DFT results

compound  space group  case  method  calculated bandgap energy [eV]  measured
NaCl-type HfC  -  uniaxial strain ∥ [110]: +1.5%, transverse dimensions constant  DFT (PBEsol)  0.00  -
ZrTaC  R3m, No. 160  with the lattice vectors of TiTaC  hybrid DFT (HSE06)  0.00  -
KNaTl2I4  P2/m  +3% uniaxial strain along [100]  GW (G0W0@r2SCAN)  4.44  -
TlPd5As  P4/mmm  -  HSEsol  0.00  -
RbK4AuP2  R-3m, No. 166  -  HSE03  1.50  -
MnZnP2O7  C2, No. 5  -  PBEsol+U  3.23  -
CdN6  C2, No. 5  uniaxial strain ∥ [100]: -1.2%  DFT (PBEsol)  2.47  -
SnS2  R-3m, No. 166  -  N12-SX  2.32  SnS2 (P-3m1): band gap 2.1 eV (n-type)
Ta2NbVS8  Pmm2, No. 25  -  HISS  0.00  -
SrPtZn2  R-3m, No. 166  with the lattice vectors of SrPtAl2  HISS  0.00  -
Si7C  Pmm2  -2.4% uniaxial strain along [100]  HSE03  0.00  -
IrNi2GaB  P4/mmm, No. 123  -  HSEsol  0.00  -